1. Co diffusion along the (10-12)[1-210] symmetric tilt grain boundary in hcp Ru: RPBE (remark: the same calculation in r2SCAN missed its lab check) migration energy of the Co–vacancy pair on Ru sites along [1-210] 2.44 eV, migration energy of the Co–vacancy pair on Ru sites along [10-1-1] 2.45 eV, Co interstitial(cy) migration barrier along [1-210] 0.71 eV